An O atom (bonded to 1 Ga and 3 Zn; 2.94 Å from the defect) at interstitial H (charge -1; as a hydroxyl; nearest metals Ga at 2.4 Å, Zn at 2.5 Å, Zn at 2.5 Å, Zn at 2.9 Å and Ga at 3.1 Å) in underdense amorphous InGaZnO4 of density 5.53 g/cm³ was studied in r2SCAN meta-GGA (remark: not checked against measurements; a learned potential made the glass; it may ionize in a larger cell; metals trap two of the electrons, and in HSE06 such forms are almost never as stable as charge +1; includes a lasting rearrangement of the glass; without the cell's charged background, about 0.2 eV higher per unit of positive charge; with the core hole its sign may differ), where its initial-state O 1s core-level binding energy shift relative to the O average in the defect-free film equals 0.53 eV and its O 1s BE shift (initial state only, same atom, defective minus pristine) equals -0.27 eV. layered hexagonal phase of AlN containing zinc at 8.33% and titanium at 8.33% of the cation sites, constrained to stay flat (0 GPa, Al40Zn4Ti4N48 quasirandom supercell, single configuration) was studied in HSE06 on r2SCAN+rVV10 geometries (remark: not checked against measurements), where its ΔE relative to wurtzite equals 173.9 meV per formula unit. wurtzite Al0.75Sc0.25N with Be on 2.08% of the cation sites and O on 2.08% of the anion sites (stress-free, one quasi-random Al35Sc12BeN47O cell) was studied in HSE06 hybrid DFT, where its longitudinal acoustic velocity along c (open circuit) equals 9.32 km/s. The reaction CF3C2H4SH → C3H4F3S* + H* (by S-H scission) on bare W(110) slab (in-plane cell area 1.13 nm², pressure of the gas 10 Pa) was studied in transition-state theory on rev-vdW-DF2//r2SCAN+rVV10 (remark: this method missed its lab check on sticking probabilities; an upper limit; no saddle was found), where its log10 of the probability of reaction per gas-surface collision at 250 °C equals 0.0. Within DFT (PBEsol), a 3-atom Rh cluster on α-cristobalite SiO2(101) with 4.9 Si-H per nm² (lowest form found, including any reaction with the surface) (remark: the same calculation in r2SCAN+rVV10 missed its lab check; it reacts with the surface, and a lower structure may well be missing) is found to have a cluster binding energy per atom vs. separated adatoms on the surface (positive = bound) of 1.26 eV, an excess energy per atom relative to the bulk metal of 2.10 eV and a per-atom atomisation energy of the adsorbed cluster into gas-phase atoms, leaving the clean slab of 4.57 eV. Within rev-vdW-DF2, the reaction CH2CNCH* + O* → CH2CNC* + OH* on Ir(111) (remark: this method missed its lab check) is found to have a transition-state energy relative to the separately adsorbed reactants of 1.44 eV. A substitutional Al impurity at the Si site in β-N4Si3 (space group P6_3/m, no. 176) was studied in HSE06 hybrid DFT, where its Al–N nearest-neighbour bond length for charge 0 equals 1.81 Å, its magnitude of the Al displacement from its lattice site for defect charge 0 equals 0.08 Å, its Al–N nearest-neighbour bond length for charge -1 equals 1.83 Å and its magnitude of the Al displacement from its lattice site for defect charge -1 equals 0.03 Å. An inhibitor layer of CF3COOH (bound by CF3COOH → C2O2F3* + ½ H2) on bare Cu(111) slab (surface cell area 1.48 nm²) was studied in r2SCAN+rVV10 (remark: this method missed its lab check on layers' densities and losses), where its ΔE per molecule added, θ = 4 → 4.7 nm⁻² equals -1.04 eV, its ΔE per molecule added, θ = 4.7 → 5.4 nm⁻² equals -1.16 eV, its ΔE per molecule added, θ = 5.4 → 6.1 nm⁻² equals -1.06 eV and its ΔE per molecule added, θ = 6.1 → 6.7 nm⁻² equals 1.74 eV. gaseous CoCl2(NH3) (name: amminedichlorocobalt) was studied in ωB97M-V//ωB97X-D3(BJ) (remark: not checked against measurements; an electronic state is unsure), where its anion vertical detachment energy (anion consists of loosely bound fragments) equals 2.82 eV. Within r2SCAN+rVV10, the reaction Zr-O + H2O → Zr-OH + H-O of one molecule with one Zr-O bond in vitreous ZrSiO4 (for cleavage of one 2.02 Å bond chosen for its low final-state energy, with attack on Zr bound to 6 O and the leaving O bridging 3 Zr at 92° and 159° to the cleaved bond) (remark: a learned potential made the glass; other bonds change too; the attacked bond doesn't fully break) is found to have a zero-point energy correction to the reaction energy (relative to the free gas and the empty glass) of 0.11 eV. Within RPBE + dilute-defect thermodynamics, a Si interstitial in cubic Ni3Si (space group Pm-3m, no. 221) (one host Ni atom pushed out of its lattice position) (remark: not checked against measurements; may not be converged with the cell's size) is found to have an effective E_f of the defect in stoichiometric material at low T of 3.87 eV. Within RPBE//rev-vdW-DF2, Co(PF3)(a) → Co(a) + PF3(a) on the (0001) face of cobalt (remark: this method puts whole depositions too far uphill; a bond is so stretched that an adsorbate may be little more than its pieces; a ligand is bound by another atom than usual) is found to have a reaction energy at infinite separation of the adsorbed species of -0.20 eV. Within HSE06 on r2SCAN geometries, a Ga atom (bonded to 5 O at 1.86 to 1.99 Å) in amorphous-phase Ga2O3 (undefected host, quenched structure no. 1) (remark: such values missed their lab check; a learned potential made the glass; the sign means little, as η is near 1) is found to have a C_Q (e²qQ/h) of ⁷¹Ga of 21.9 MHz. the gas-phase reaction CoCp(CO) + HOSiH2OSiH2OH → CoH(OSiH2OSiH2OH)Cp(CO) (second reactant: a molecular model of a pair of neighbouring silanols; surface modeled: silica) was studied in PBE0-D3(BJ)//ωB97X-D3(BJ) (remark: not checked against measurements), where its reaction enthalpy ΔH_r (298 K) equals 20.1 kJ/mol. Within ωB97X-D3(BJ), gaseous SnMe3(SiH3)⁺ (doublet, cation of: trimethyl(silyl)tin) is found to have a distance between the central Sn atom and a coordinating C atom of 2.111 Å, a distance between the tin and silicon atoms of 2.838 Å, a θ(C–Sn–C) of 118 degrees, a smallest C–Sn–Si bond angle of 97 degrees and a largest C–Sn–Si bond angle of 98 degrees. the reaction AlH(N(CH3)2)2* → Al(N(CH3)2)2* + H* on Al-terminated Al3Ta(110) was studied in harmonic transition-state theory on RPBE//rev-vdW-DF2 (remark: no saddle was found on the path), where its log10(k_f/s⁻¹) at 200 °C equals 6.7, its log10(k_f/s⁻¹) at 300 °C equals 8.1, its log10(k_f/s⁻¹) at 400 °C equals 9.0 and its log10 of the reactive sticking probability at 300 °C equals 0.0. one Ti atom on a free-standing trigonal-prismatic (1H) MoS2 monolayer missing two adjacent S atoms from its upper face (initial adsorption site, atom arriving from below) was studied in r2SCAN+rVV10 (remark: this method missed its lab check), where its height above the mid-plane of the sheet equals -3.05 Å. Within r2SCAN-D4/SMD//B3LYP-D4 with no outer waters, the aqueous-phase ligand substitution step [TiOF3(OH)]²⁻ + HF ⇄ [TiOF4]²⁻ + H2O (remark: not checked against measurements, and ωB97M-V/SMD's mean absolute error on binding constants is 8.1 log units) is found to have a common logarithm of the reaction equilibrium constant at 25 °C of 11.5. One triplet O2 molecule in vitreous Al2SiO5 (at the diffusion bottleneck of one model cell, within a ring of 4 aluminum, 2 silicon and 6 oxygen atoms, centred 1.77 Å from the nearest atom of the undistorted glass, with a closest contact of 2.41 Å between O and O) was studied in r2SCAN+rVV10 (remark: a learned potential made the glass; the search can miss sites where the gas takes an electron or reacts), where its jump distance equals 4.3 Å, its maximum host-atom displacement between the endpoints of the migration step equals 0.3 Å, its migration energy E_m for that individual jump from its shallower side, computed with coarser settings equals 1.23 eV and its diffusion barrier of that individual hop from its more stable site, with coarser settings equals 1.42 eV. The reaction PC4H11O3* + PC4H10O3* → P2C8H19O5* + H2O* at a full inhibitor layer of butylphosphonic acid (bound by BuPO3H2 → PC4H10O3* + ½ H2; 5.7 per nm²) on bare Ru(0001) (1.57 nm² cell) was studied in transition-state theory on rev-vdW-DF2//r2SCAN+rVV10 (remark: r2SCAN+rVV10 missed its lab check on layers' densities and losses; a lower path may exist; other bonds change too; the products may lie far above their lowest places), where its decadic logarithm of the reverse reaction rate constant, k in s⁻¹, at 250 °C equals 8.5. Within G₀W₀@r2SCAN + r2SCAN relaxation energies, a W interstitial in cubic O3SrTi (remark: a lower state may be missing; spin-orbit coupling matters here, and is left out; less sure for a partly filled d or f shell; an unsure finite-size correction; the host's gap is unsure; not converged with the cell's size; not checked against measurements) is found to have a charge-state transition level (+6/+5) referenced to the VBM of 2.02 eV. Within r2SCAN meta-GGA, HfO2 (polar orthorhombic Pca2₁) doped with Co on 3.12% of the cation sublattice and charge-balanced by vacancies on 1.56% of O sites (0 GPa, Hf31CoO63 quasirandom supercell, single configuration) is found to have an average low-frequency dielectric constant at constant strain of 21.5, an ε_11^S (static, a = long axis) of 19.1, a κ along b (static, fixed strain) of 22.9 and a static k value along the polar c axis at fixed strain of 22.3. The reaction C2H5O* + H* → EtOH at a full inhibitor layer of ethanol (bound by EtOH + OH* → C2H5O* + H2O; 5.4 per nm²) on amorphous Al2O3 with 7.2 OH per nm² (1.11 nm² cell) was studied in ωB97M-V//r2SCAN+rVV10 (remark: r2SCAN+rVV10 missed its lab check on layers' densities and losses; one patch of a glass that a learned potential made; the slab has a lower form), where its activation energy barrier equals 0.38 eV, its reaction energy before product desorption equals 0.00 eV, its ΔE_rxn to the separated products equals 0.90 eV and its desorption energy of the gaseous by-product equals 0.90 eV. Within r2SCAN+rVV10, the band of the rock of SiH3 bonded to Ge (4 modes per cell) at the reacting site after the step Si2H6(g) → SiH3* + SiH3* (at two bonded surface atoms (bare Ge and bare Ge)) on otherwise H-covered Si(110) (1.3 nm² cell) (remark: the product may have lower forms) is found to have a harmonic vibrational frequency (intensity-weighted average) of 515 cm-1 and a harmonic frequency of the deuterated isotopologue (D replacing H) of 383 cm-1.